Relaxed structures from a DFT study of interstitial O at the Si core of the basal 90° Shockley partial in SiC (P63mc)

They can include metastable forms and reference structures, such as a clean host or a free molecule. Learned potentials proposed many of the starting structures, and made any amorphous part.

The defect in the dipole's cell (C448OSi448, charge +2), relaxed in r2SCAN:
897
Lattice="19.5527 -20.1928 -1.5565 17.7566 20.1928 1.5522 0 0 12.3107" pbc="T T T"
Si 8.975 -2.387 -0.184
C 8.89 -5.505 -0.063
C 17.58 -17.965 -0.008
Si 19.378 -17.34 -0.005
C 19.455 -15.448 -0.008
Si 15.945 -14.79 -0.011
Si 21.247 -14.821 -0.009
C 15.969 -12.905 -0.011
C 21.283 -12.919 -0.012
Si 14.204 -12.277 -0.011
Si 19.514 -12.285 -0.011
Si 24.854 -12.309 -0.019
C 14.203 -10.407 -0.012
C 19.521 -10.394 -0.01
C 24.866 -10.395 -0.014
Si 12.428 -9.792 -0.015
Si 17.743 -9.765 -0.01
Si 23.085 -9.754 -0.011
Si 28.434 -9.764 -0.017
C 12.411 -7.92 -0.019
C 17.721 -7.873 -0.009
C 23.078 -7.84 -0.008
C 28.445 -7.831 -0.011
Si 8.883 -7.353 -0.036
Si 14.17 -7.284 -0.012
Si 19.489 -7.24 -0.008
Si 24.859 -7.199 -0.008
Si 30.24 -7.217 -0.019
C 14.129 -5.408 -0.008
C 19.436 -5.349 -0.006
C 24.833 -5.28 -0.002
C 30.272 -5.298 -0.024
Si 10.645 -4.888 -0.019
Si 5.412 -4.812 -0.021
Si 15.872 -4.749 -0.005
Si 21.199 -4.705 -0.007
Si 32.095 -4.703 -0.012
Si 26.625 -4.628 0.023
C 10.653 -3.057 -0.008
C 5.494 -2.926 -0.018
C 15.771 -2.858 0.002
C 21.083 -2.806 -0.009
C 32.185 -2.795 -0.017
Si 13.985 -2.255 0.004
Si 3.795 -2.238 0.012
Si 19.256 -2.197 -0.004
Si 24.647 -2.113 0.023
Si 30.412 -2.12 -0.029
C 13.78 -0.367 0.028
C 19.044 -0.311 -0.004
C 36.009 -0.304 0.006
C 26.578 -2.687 0.075
C 4.058 -0.345 0.074
Si 5.936 0.244 0.124
Si 11.986 0.228 0.071
Si 27.416 0.505 0.243
Si 9.404 0.204 1.202
C 8.073 -3.028 1.363
C 8.965 2.095 1.414
C 20.234 -17.979 1.536
C 22.12 -15.464 1.531
C 16.804 -15.434 1.53
Si 18.588 -14.805 1.53
Si 23.922 -14.849 1.523
C 13.319 -12.897 1.527
C 18.622 -12.912 1.528
C 23.953 -12.937 1.522
Si 16.856 -12.281 1.528
Si 22.18 -12.293 1.526
C 11.547 -10.417 1.524
C 16.859 -10.4 1.528
C 22.191 -10.391 1.528
C 27.54 -10.407 1.522
Si 9.771 -9.808 1.521
Si 15.084 -9.778 1.527
Si 20.409 -9.76 1.529
Si 25.761 -9.755 1.525
C 9.765 -7.946 1.51
C 15.062 -7.896 1.526
C 20.392 -7.859 1.531
C 25.764 -7.828 1.529
Si 11.529 -7.326 1.525
Si 16.823 -7.257 1.529
Si 22.167 -7.224 1.53
Si 27.552 -7.194 1.533
C 6.259 -5.457 1.516
C 11.509 -5.466 1.529
C 16.772 -5.372 1.533
C 22.12 -5.325 1.533
C 27.566 -5.267 1.541
Si 8.031 -4.877 1.457
Si 13.241 -4.788 1.53
Si 18.524 -4.726 1.533
Si 23.891 -4.676 1.533
Si 29.403 -4.685 1.532
C 2.893 -2.871 1.543
C 13.167 -2.898 1.542
C 18.409 -2.831 1.536
C 23.77 -2.772 1.536
C 29.494 -2.791 1.533
Si 6.375 -2.358 1.527
Si 11.395 -2.311 1.526
Si 16.603 -2.216 1.543
Si 21.923 -2.171 1.536
Si 33.127 -2.188 1.532
C 21.666 -0.283 1.535
C 33.342 -0.285 1.525
Si 19.862 0.334 1.541
Si 35.171 0.339 1.539
Si 30.065 0.408 1.506
Si 24.702 0.581 1.536
C 19.706 2.224 1.543
C 30.114 2.285 1.542
C 24.847 2.409 1.543
Si 5.185 2.798 1.546
Si 10.749 2.757 1.516
Si 16.143 2.823 1.546
Si 21.44 2.876 1.541
Si 31.881 2.907 1.535
C 5.249 4.699 1.536
C 10.685 4.66 1.531
C 16.062 4.713 1.542
C 21.385 4.755 1.543
C 26.644 4.841 1.549
C 31.925 4.78 1.541
Si 7.057 5.308 1.509
Si 12.466 5.315 1.54
Si 17.829 5.358 1.542
Si 23.129 5.418 1.544
Si 28.416 5.448 1.542
C 7.077 7.232 1.527
C 12.442 7.226 1.541
C 17.795 7.252 1.542
C 23.113 7.289 1.542
C 28.421 7.308 1.542
Si 10.653 7.852 1.538
Si 16.009 7.87 1.543
Si 21.334 7.894 1.542
Si 26.646 7.917 1.542
C 10.658 9.772 1.541
C 16.007 9.764 1.544
C 21.327 9.768 1.541
C 26.643 9.773 1.535
Si 14.23 10.399 1.544
Si 19.556 10.398 1.543
Si 24.866 10.385 1.538
C 24.867 12.25 1.534
C 14.254 12.307 1.547
C 19.573 12.288 1.545
Si 16.044 12.926 1.548
Si 21.349 12.9 1.542
C 21.392 14.781 1.544
Si 27.715 -2.132 1.558
C 11.153 -0.422 1.593
C 1.349 -0.317 1.555
C 16.384 -0.331 1.559
C 28.42 -0.292 1.58
O 26.288 0.225 1.597
Si 3.159 0.303 1.57
Si 14.561 0.285 1.584
C 3.355 2.195 1.553
C 14.375 2.178 1.551
Si 26.621 3.003 1.555
C 16.101 14.822 1.551
Si 17.899 15.448 1.551
C 18.01 17.346 1.558
Si 16.266 17.991 1.556
C 6.747 -0.522 1.759
C 8.278 -0.527 2.473
Si 8.809 -2.358 2.906
Si 8.883 -7.34 3.044
C 8.879 -5.481 3.02
Si 10.618 -4.832 3.049
C 26.585 -2.66 3.049
Si 27.454 0.524 2.95
Si 7.942 2.719 2.972
C 7.953 4.643 3.027
C 17.578 -17.965 3.071
Si 19.377 -17.339 3.073
C 19.453 -15.448 3.069
Si 15.947 -14.787 3.068
Si 21.245 -14.82 3.068
C 15.97 -12.906 3.067
C 21.282 -12.918 3.065
Si 14.204 -12.28 3.067
Si 19.512 -12.286 3.067
Si 24.856 -12.311 3.058
C 14.204 -10.41 3.065
C 19.52 -10.395 3.068
C 24.867 -10.396 3.064
Si 12.43 -9.797 3.062
Si 17.742 -9.767 3.067
Si 23.086 -9.755 3.066
Si 28.434 -9.764 3.064
C 12.417 -7.93 3.058
C 17.72 -7.875 3.068
C 23.079 -7.84 3.068
C 28.445 -7.831 3.073
Si 14.172 -7.285 3.063
Si 19.488 -7.241 3.07
Si 24.861 -7.198 3.068
Si 30.241 -7.22 3.077
C 14.132 -5.409 3.065
C 19.434 -5.35 3.072
C 24.836 -5.279 3.069
C 30.273 -5.301 3.087
Si 5.413 -4.818 3.065
Si 15.872 -4.747 3.072
Si 21.196 -4.708 3.072
Si 32.098 -4.709 3.076
Si 26.627 -4.618 3.064
C 5.499 -2.94 3.074
C 10.576 -2.938 3.057
C 15.768 -2.854 3.08
C 21.075 -2.811 3.075
C 32.19 -2.802 3.085
Si 3.79 -2.248 3.082
Si 13.976 -2.248 3.087
Si 19.252 -2.197 3.078
Si 30.416 -2.155 3.087
Si 24.645 -2.119 3.053
C 13.694 -0.367 3.141
C 3.976 -0.349 3.112
C 19.031 -0.312 3.079
C 30.758 -0.253 3.095
C 36.008 -0.304 3.082
C 24.228 -0.239 3.092
Si 5.77 0.241 3.147
Si 0.516 0.322 3.097
Si 17.23 0.313 3.089
Si 22.431 0.363 3.112
Si 32.592 0.375 3.086
C 6.069 2.132 3.068
C 11.658 2.12 3.087
C 17.058 2.205 3.084
C 22.32 2.255 3.091
C 32.707 2.256 3.084
C 27.502 2.351 3.076
Si 2.494 2.833 3.095
Si 13.446 2.782 3.091
Si 18.807 2.848 3.083
Si 34.498 2.876 3.082
Si 24.027 2.963 3.106
Si 29.262 2.957 3.056
C 13.373 4.681 3.081
C 18.732 4.733 3.081
C 24.013 4.816 3.099
C 29.288 4.81 3.079
Si 9.757 5.279 3.065
Si 15.151 5.335 3.083
Si 20.487 5.381 3.082
Si 25.769 5.447 3.095
Si 31.061 5.425 3.076
C 9.757 7.209 3.075
C 15.12 7.239 3.082
C 20.459 7.266 3.081
C 25.765 7.307 3.084
Si 7.978 7.862 3.069
Si 13.331 7.858 3.082
Si 18.677 7.881 3.081
Si 23.987 7.908 3.082
Si 29.306 7.916 3.079
C 13.332 9.766 3.083
C 18.671 9.766 3.082
C 23.982 9.77 3.078
Si 11.555 10.413 3.081
Si 16.898 10.398 3.083
Si 22.209 10.393 3.08
C 11.572 12.339 3.084
C 16.921 12.297 3.085
C 22.218 12.271 3.08
Si 13.371 12.943 3.085
Si 18.702 12.918 3.085
Si 23.991 12.869 3.073
C 13.419 14.848 3.088
C 18.758 14.808 3.088
Si 20.544 15.427 3.085
Si 15.231 15.462 3.089
C 15.334 17.365 3.093
Si 18.919 17.979 3.097
Si 11.815 0.219 3.188
Si 8.341 0.214 4.294
C 8.059 -3.008 4.496
C 8.795 2.082 4.504
C 20.234 -17.978 4.61
C 22.12 -15.462 4.605
C 16.802 -15.436 4.607
Si 18.587 -14.807 4.608
Si 23.922 -14.847 4.598
C 13.32 -12.895 4.607
C 18.621 -12.913 4.606
C 23.953 -12.936 4.597
Si 16.856 -12.282 4.607
Si 22.18 -12.293 4.603
C 11.548 -10.416 4.6
C 16.858 -10.4 4.606
C 22.192 -10.391 4.605
C 27.539 -10.408 4.599
Si 9.772 -9.809 4.596
Si 15.083 -9.776 4.604
Si 20.409 -9.76 4.606
Si 25.761 -9.754 4.603
C 9.765 -7.948 4.582
C 15.061 -7.894 4.604
C 20.393 -7.859 4.608
C 25.763 -7.825 4.607
Si 11.528 -7.324 4.588
Si 16.822 -7.257 4.607
Si 22.169 -7.223 4.608
Si 27.546 -7.182 4.609
C 6.259 -5.463 4.597
C 11.507 -5.461 4.582
C 16.77 -5.372 4.61
C 22.125 -5.323 4.61
C 27.539 -5.237 4.617
Si 8.023 -4.868 4.556
Si 13.247 -4.799 4.604
Si 18.523 -4.727 4.612
Si 23.901 -4.673 4.61
Si 29.349 -4.627 4.611
C 2.896 -2.865 4.622
C 13.181 -2.92 4.614
C 18.407 -2.833 4.617
C 23.803 -2.769 4.608
C 29.356 -2.649 4.611
Si 11.414 -2.365 4.627
Si 6.38 -2.299 4.609
Si 16.604 -2.217 4.62
Si 21.929 -2.177 4.615
Si 33.144 -2.189 4.617
Si 27.423 -2.068 4.633
C 1.365 -0.317 4.644
C 16.396 -0.331 4.628
C 21.63 -0.299 4.626
C 33.377 -0.287 4.624
C 27.036 -0.192 4.634
Si 14.585 0.287 4.643
Si 19.846 0.33 4.626
Si 35.185 0.337 4.625
Si 25.077 0.42 4.599
Si 30.2 0.537 4.612
C 3.37 2.19 4.636
C 14.39 2.18 4.625
C 19.701 2.223 4.624
C 24.947 2.298 4.618
C 30.088 2.335 4.623
Si 10.68 2.684 4.599
Si 5.205 2.783 4.629
Si 16.15 2.826 4.623
Si 21.435 2.878 4.627
Si 31.895 2.931 4.621
Si 26.665 2.966 4.645
C 10.652 4.62 4.611
C 5.256 4.689 4.616
C 16.066 4.715 4.621
C 21.382 4.758 4.623
C 26.66 4.82 4.627
C 31.922 4.791 4.62
Si 7.064 5.295 4.588
Si 12.448 5.295 4.617
Si 17.831 5.359 4.621
Si 23.125 5.429 4.628
Si 28.421 5.44 4.624
C 7.08 7.224 4.604
C 12.434 7.215 4.618
C 17.796 7.253 4.62
C 23.109 7.295 4.622
C 28.424 7.304 4.619
Si 10.651 7.852 4.615
Si 16.01 7.87 4.62
Si 21.332 7.896 4.621
Si 26.649 7.913 4.62
C 10.658 9.772 4.619
C 16.007 9.765 4.621
C 21.326 9.769 4.619
C 26.643 9.77 4.612
Si 14.23 10.401 4.621
Si 19.555 10.398 4.621
Si 24.868 10.386 4.615
C 14.254 12.309 4.624
C 19.572 12.287 4.623
C 24.868 12.254 4.611
Si 16.045 12.927 4.624
Si 21.348 12.899 4.62
C 16.101 14.824 4.627
C 21.392 14.779 4.622
Si 17.899 15.449 4.628
C 18.01 17.349 4.635
Si 16.264 17.991 4.633
C 6.596 -0.402 4.689
Si 3.188 0.299 4.669
C 11.022 -0.535 4.836
C 9.482 -0.555 5.514
Si 8.975 -2.387 5.971
C 17.583 -17.966 6.145
Si 19.38 -17.339 6.149
C 19.455 -15.448 6.146
Si 15.942 -14.793 6.147
Si 21.247 -14.821 6.145
C 15.969 -12.907 6.145
C 21.283 -12.919 6.143
Si 14.206 -12.274 6.144
Si 19.513 -12.286 6.144
Si 24.854 -12.309 6.136
C 14.203 -10.405 6.142
C 19.52 -10.395 6.144
C 24.866 -10.395 6.141
Si 12.428 -9.791 6.14
Si 17.742 -9.766 6.144
Si 23.085 -9.754 6.144
Si 28.433 -9.763 6.139
C 12.411 -7.92 6.135
C 17.72 -7.874 6.145
C 23.079 -7.84 6.146
C 28.444 -7.829 6.144
Si 8.883 -7.353 6.119
Si 14.17 -7.284 6.143
Si 19.488 -7.242 6.147
Si 24.861 -7.197 6.147
Si 30.239 -7.215 6.14
C 8.891 -5.505 6.092
C 14.129 -5.408 6.147
C 19.435 -5.351 6.15
C 30.268 -5.293 6.138
Si 10.645 -4.888 6.136
Si 5.412 -4.812 6.134
Si 32.094 -4.705 6.147
C 10.653 -3.057 6.147
C 5.494 -2.926 6.137
C 32.179 -2.794 6.146
Si 30.395 -2.152 6.142
C 24.256 -0.26 6.106
C 30.684 -0.252 6.146
Si 22.479 0.357 6.136
C 11.684 2.121 6.143
Si 7.953 2.723 6.091
C 7.957 4.646 6.126
Si 9.757 5.282 6.145
Si 7.978 7.862 6.147
C 24.836 -5.277 6.152
Si 15.872 -4.75 6.15
Si 21.198 -4.71 6.151
Si 26.625 -4.612 6.174
C 15.771 -2.859 6.159
C 21.079 -2.814 6.154
C 26.582 -2.652 6.215
Si 13.984 -2.255 6.16
Si 3.796 -2.238 6.167
Si 19.253 -2.199 6.157
Si 24.648 -2.122 6.164
C 13.779 -0.367 6.185
C 4.059 -0.345 6.228
C 19.03 -0.314 6.17
C 36.021 -0.306 6.157
Si 11.986 0.228 6.227
Si 0.513 0.323 6.172
Si 17.22 0.311 6.175
Si 32.569 0.372 6.16
C 6.1 2.141 6.185
C 17.056 2.204 6.167
C 22.341 2.249 6.151
C 32.696 2.253 6.159
C 27.508 2.369 6.206
Si 2.491 2.836 6.169
Si 13.457 2.794 6.154
Si 18.807 2.846 6.164
Si 24.055 2.943 6.154
Si 34.494 2.873 6.162
Si 29.253 2.954 6.194
C 13.377 4.688 6.156
C 18.732 4.732 6.161
C 24.023 4.804 6.153
C 29.291 4.813 6.165
Si 15.153 5.339 6.157
Si 20.487 5.38 6.162
Si 25.778 5.441 6.169
Si 31.06 5.426 6.165
C 9.758 7.211 6.152
C 15.121 7.24 6.158
C 20.458 7.265 6.16
C 25.768 7.304 6.159
Si 13.332 7.857 6.156
Si 18.677 7.881 6.16
Si 23.99 7.907 6.159
Si 29.308 7.919 6.156
C 13.334 9.764 6.158
C 18.671 9.766 6.16
C 23.984 9.77 6.155
Si 11.557 10.409 6.159
Si 16.898 10.398 6.161
Si 22.21 10.392 6.157
C 11.578 12.328 6.165
C 16.921 12.297 6.163
C 22.218 12.27 6.157
Si 13.374 12.94 6.165
Si 18.703 12.918 6.162
Si 23.992 12.867 6.152
C 13.425 14.844 6.169
C 18.758 14.809 6.165
Si 20.545 15.43 6.164
Si 15.235 15.459 6.168
C 15.344 17.362 6.173
Si 18.922 17.979 6.177
Si 5.937 0.244 6.279
Si 27.203 0.56 6.463
Si 9.404 0.204 7.357
C 8.073 -3.028 7.518
Si 8.031 -4.877 7.612
Si 25.096 0.536 7.555
C 8.965 2.095 7.569
C 20.237 -17.979 7.69
C 22.121 -15.464 7.685
C 16.807 -15.433 7.684
Si 18.589 -14.805 7.684
Si 23.922 -14.849 7.678
C 13.324 -12.885 7.683
C 18.623 -12.911 7.683
C 23.954 -12.936 7.677
Si 16.858 -12.279 7.683
Si 22.18 -12.293 7.681
C 11.548 -10.413 7.68
C 16.859 -10.399 7.682
C 22.192 -10.391 7.683
C 27.54 -10.406 7.677
Si 9.771 -9.806 7.676
Si 15.084 -9.777 7.682
Si 20.409 -9.761 7.684
Si 25.761 -9.754 7.68
C 9.764 -7.945 7.665
C 15.062 -7.896 7.681
C 20.392 -7.86 7.685
C 25.764 -7.827 7.685
Si 11.529 -7.326 7.68
Si 16.823 -7.258 7.685
Si 22.168 -7.225 7.686
Si 27.55 -7.19 7.686
C 6.258 -5.456 7.671
C 11.509 -5.466 7.684
C 16.771 -5.373 7.688
C 22.122 -5.328 7.688
C 27.56 -5.26 7.694
Si 13.241 -4.788 7.685
Si 18.523 -4.728 7.69
Si 23.894 -4.675 7.69
Si 29.39 -4.666 7.691
C 2.895 -2.872 7.698
C 13.166 -2.898 7.698
C 18.407 -2.835 7.695
C 23.784 -2.775 7.691
C 29.462 -2.761 7.694
Si 6.375 -2.358 7.682
Si 11.394 -2.311 7.682
Si 16.602 -2.218 7.7
Si 21.936 -2.177 7.691
Si 33.135 -2.188 7.692
Si 27.668 -2.094 7.744
C 11.152 -0.422 7.748
C 1.354 -0.317 7.709
C 16.379 -0.333 7.72
C 21.698 -0.292 7.69
C 33.384 -0.29 7.679
Si 3.161 0.303 7.725
Si 14.559 0.284 7.742
Si 19.882 0.331 7.699
Si 35.189 0.336 7.691
Si 29.943 0.399 7.716
C 3.356 2.195 7.708
C 14.374 2.177 7.707
C 19.718 2.222 7.698
C 30.086 2.285 7.714
C 24.914 2.381 7.699
Si 5.186 2.798 7.701
Si 10.748 2.757 7.671
Si 16.141 2.823 7.703
Si 21.457 2.871 7.695
Si 31.864 2.899 7.708
Si 26.656 3 7.744
C 5.249 4.699 7.691
C 10.685 4.66 7.687
C 16.061 4.713 7.699
C 21.39 4.752 7.697
C 26.662 4.846 7.719
C 31.92 4.777 7.7
Si 7.057 5.309 7.664
Si 12.465 5.315 7.695
Si 17.827 5.359 7.698
Si 23.137 5.411 7.701
Si 28.422 5.461 7.701
C 7.077 7.232 7.682
C 12.441 7.227 7.696
C 17.794 7.252 7.698
C 23.115 7.285 7.698
C 28.424 7.319 7.695
Si 10.653 7.852 7.693
Si 16.008 7.87 7.698
Si 21.336 7.892 7.697
Si 26.648 7.917 7.697
C 10.658 9.772 7.697
C 16.006 9.765 7.699
C 21.328 9.767 7.696
C 26.643 9.774 7.69
Si 14.23 10.399 7.699
Si 19.557 10.398 7.698
Si 24.866 10.386 7.693
C 14.255 12.307 7.703
C 19.574 12.287 7.7
C 24.867 12.25 7.689
Si 16.045 12.926 7.703
Si 21.349 12.9 7.697
C 16.102 14.822 7.706
C 21.393 14.781 7.699
Si 17.9 15.447 7.706
C 18.013 17.345 7.713
Si 16.269 17.99 7.712
C 6.746 -0.522 7.915
C 28.167 -0.23 7.859
C 8.277 -0.527 8.628
Si 8.809 -2.358 9.062
Si 7.941 2.719 9.128
C 17.584 -17.964 9.222
Si 19.377 -17.338 9.226
C 19.455 -15.447 9.224
Si 15.954 -14.779 9.224
Si 21.245 -14.82 9.222
C 15.976 -12.898 9.223
C 21.283 -12.918 9.22
Si 14.209 -12.276 9.223
Si 19.513 -12.285 9.222
Si 24.856 -12.311 9.214
C 14.205 -10.407 9.222
C 19.52 -10.394 9.223
C 24.867 -10.396 9.219
Si 12.431 -9.796 9.219
Si 17.742 -9.766 9.223
Si 23.085 -9.755 9.222
Si 28.433 -9.762 9.218
C 12.417 -7.93 9.214
C 17.72 -7.874 9.224
C 23.078 -7.841 9.224
C 28.444 -7.828 9.226
Si 8.883 -7.34 9.199
Si 14.172 -7.285 9.219
Si 19.489 -7.242 9.225
Si 24.86 -7.199 9.224
Si 30.239 -7.213 9.231
C 8.879 -5.481 9.175
C 14.132 -5.409 9.22
C 19.436 -5.351 9.228
C 24.835 -5.283 9.225
C 30.269 -5.29 9.24
Si 5.413 -4.817 9.22
Si 10.618 -4.832 9.205
Si 15.871 -4.748 9.227
Si 21.199 -4.709 9.227
Si 32.097 -4.706 9.232
Si 26.625 -4.625 9.224
C 5.499 -2.94 9.229
C 10.575 -2.938 9.212
C 15.766 -2.856 9.236
C 21.082 -2.814 9.229
C 32.192 -2.805 9.239
C 26.58 -2.684 9.216
Si 3.79 -2.248 9.238
Si 13.975 -2.249 9.242
Si 19.257 -2.201 9.232
Si 24.686 -2.116 9.201
Si 30.426 -2.121 9.232
C 19.042 -0.316 9.229
C 30.833 -0.252 9.188
C 36.02 -0.305 9.236
C 24.424 -0.229 9.163
Si 17.235 0.312 9.242
Si 22.55 0.367 9.203
Si 32.584 0.36 9.222
C 6.069 2.132 9.224
C 11.657 2.119 9.242
C 17.062 2.205 9.237
C 22.349 2.25 9.235
C 32.716 2.252 9.234
Si 2.494 2.833 9.25
Si 13.445 2.782 9.246
Si 18.811 2.847 9.233
Si 24.06 2.937 9.246
Si 34.496 2.873 9.236
Si 29.279 3.004 9.248
C 7.953 4.643 9.182
C 13.372 4.681 9.236
C 18.733 4.732 9.234
C 24.025 4.803 9.247
C 29.299 4.848 9.235
Si 9.757 5.279 9.221
Si 15.15 5.336 9.238
Si 20.489 5.38 9.234
Si 31.071 5.439 9.238
C 9.757 7.209 9.23
C 15.119 7.239 9.237
C 20.459 7.265 9.235
C 25.767 7.311 9.24
Si 7.978 7.862 9.225
Si 13.33 7.859 9.237
Si 18.678 7.881 9.236
Si 23.989 7.91 9.236
Si 29.309 7.921 9.235
C 13.332 9.766 9.238
C 18.671 9.766 9.237
C 23.983 9.772 9.232
Si 11.554 10.414 9.237
Si 16.898 10.398 9.238
Si 22.21 10.394 9.235
C 11.572 12.341 9.241
C 16.921 12.296 9.24
C 22.218 12.271 9.235
Si 13.372 12.944 9.241
Si 18.703 12.917 9.24
Si 23.991 12.87 9.228
C 13.419 14.847 9.244
C 18.759 14.807 9.243
Si 20.545 15.427 9.24
Si 15.233 15.46 9.245
C 15.34 17.362 9.248
C 13.692 -0.367 9.298
C 3.975 -0.349 9.269
Si 5.769 0.241 9.303
Si 11.814 0.219 9.344
Si 0.521 0.322 9.252
C 27.527 2.375 9.288
Si 25.775 5.451 9.252
Si 18.922 17.978 9.252
Si 27.873 0.568 9.577
Si 8.34 0.214 10.45
Si 29.997 0.539 10.641
C 9.765 -7.947 10.738
Si 11.528 -7.323 10.744
C 11.507 -5.461 10.738
Si 8.022 -4.868 10.711
C 8.059 -3.008 10.652
C 21.688 -0.293 10.731
C 8.794 2.082 10.659
Si 7.064 5.295 10.744
C 20.232 -17.977 10.766
Si 22.042 -17.357 10.769
C 22.119 -15.462 10.761
C 16.808 -15.433 10.762
Si 18.59 -14.806 10.763
Si 23.921 -14.848 10.753
C 13.32 -12.893 10.761
C 18.623 -12.912 10.762
C 23.953 -12.936 10.753
Si 16.859 -12.279 10.762
Si 22.18 -12.293 10.758
C 11.547 -10.416 10.758
C 16.859 -10.398 10.763
C 22.191 -10.391 10.761
C 27.539 -10.408 10.754
Si 9.772 -9.808 10.751
Si 15.084 -9.775 10.761
Si 20.41 -9.759 10.762
Si 25.761 -9.754 10.758
C 15.061 -7.893 10.76
C 20.394 -7.857 10.764
C 25.763 -7.826 10.763
Si 16.823 -7.257 10.762
Si 22.171 -7.221 10.764
Si 27.547 -7.184 10.765
C 6.259 -5.463 10.753
C 16.771 -5.372 10.766
C 22.129 -5.319 10.766
C 27.54 -5.243 10.775
Si 13.247 -4.799 10.759
Si 18.524 -4.727 10.767
Si 23.906 -4.666 10.764
Si 29.347 -4.616 10.766
C 2.896 -2.865 10.778
C 13.18 -2.92 10.77
C 18.409 -2.834 10.77
C 23.818 -2.753 10.762
C 29.349 -2.627 10.766
Si 11.413 -2.365 10.782
Si 6.379 -2.299 10.765
Si 16.605 -2.218 10.773
Si 21.946 -2.174 10.76
Si 33.15 -2.183 10.766
Si 27.39 -2.086 10.809
C 6.595 -0.402 10.845
C 1.363 -0.317 10.803
C 16.398 -0.332 10.78
C 33.395 -0.288 10.761
Si 3.186 0.299 10.826
Si 14.587 0.287 10.796
Si 19.875 0.331 10.756
Si 35.185 0.337 10.773
Si 25.105 0.415 10.768
C 3.369 2.19 10.792
C 14.391 2.18 10.779
C 19.708 2.222 10.77
C 24.948 2.302 10.785
C 30.147 2.387 10.773
Si 10.679 2.684 10.755
Si 5.205 2.783 10.785
Si 16.151 2.826 10.776
Si 21.441 2.874 10.764
Si 31.903 2.94 10.773
Si 26.66 2.98 10.806
C 10.652 4.62 10.766
C 5.256 4.689 10.772
C 16.066 4.715 10.775
C 21.384 4.756 10.771
C 26.659 4.833 10.795
C 31.941 4.807 10.774
Si 12.448 5.295 10.772
Si 17.831 5.359 10.774
Si 23.126 5.428 10.77
Si 28.422 5.452 10.781
C 7.08 7.224 10.76
C 12.434 7.216 10.773
C 17.796 7.253 10.775
C 23.109 7.296 10.772
C 28.423 7.313 10.776
Si 10.651 7.852 10.77
Si 16.01 7.87 10.775
Si 21.332 7.896 10.773
Si 26.648 7.92 10.775
C 10.657 9.772 10.774
C 16.007 9.765 10.776
C 21.326 9.77 10.774
C 26.642 9.774 10.768
Si 14.231 10.401 10.776
Si 19.555 10.398 10.776
Si 24.867 10.388 10.77
C 14.255 12.309 10.779
C 19.572 12.287 10.778
C 24.867 12.255 10.766
Si 16.045 12.926 10.779
Si 21.348 12.899 10.775
C 16.103 14.822 10.782
C 21.391 14.779 10.778
Si 17.9 15.448 10.783
C 18.014 17.347 10.79
Si 16.269 17.99 10.789
C 26.88 -0.238 10.936
C 11.022 -0.535 10.992
C 9.482 -0.555 11.669
C 30.73 -0.225 12.224
Si 7.953 2.723 12.247
C 24.233 -0.232 12.285
Si 0.507 0.324 12.33
Si 17.226 0.312 12.321
Si 22.446 0.364 12.274
Si 32.546 0.371 12.267
C 6.099 2.141 12.34
C 11.685 2.121 12.298
C 17.058 2.204 12.318
C 22.321 2.256 12.303
C 32.715 2.256 12.309
Si 13.458 2.794 12.309
Si 18.809 2.845 12.313
Si 34.498 2.873 12.313
Si 24.027 2.965 12.29
Si 29.281 2.955 12.32
C 7.957 4.646 12.281
C 13.378 4.688 12.311
C 18.733 4.731 12.313
C 24.012 4.819 12.303
C 29.29 4.814 12.321
Si 9.757 5.282 12.3
Si 15.154 5.339 12.312
Si 20.488 5.379 12.312
Si 31.065 5.428 12.313
Si 25.766 5.455 12.316
C 9.758 7.211 12.308
C 15.121 7.24 12.313
C 20.459 7.265 12.313
C 25.764 7.313 12.315
Si 7.978 7.862 12.302
Si 13.332 7.857 12.311
Si 18.677 7.881 12.314
Si 23.986 7.911 12.312
Si 29.308 7.918 12.314
C 13.334 9.764 12.313
C 18.671 9.766 12.315
C 23.982 9.772 12.31
Si 11.557 10.409 12.313
Si 16.898 10.398 12.316
Si 22.209 10.394 12.312
C 11.578 12.328 12.316
C 16.921 12.297 12.318
C 22.218 12.271 12.313
Si 13.374 12.941 12.319
Si 18.702 12.918 12.318
Si 23.992 12.867 12.307
C 13.426 14.843 12.322
C 18.758 14.809 12.321
Si 20.545 15.43 12.32
Si 15.236 15.459 12.322
C 15.348 17.359 12.326
Si 18.921 17.979 12.333
C 27.512 2.335 12.358
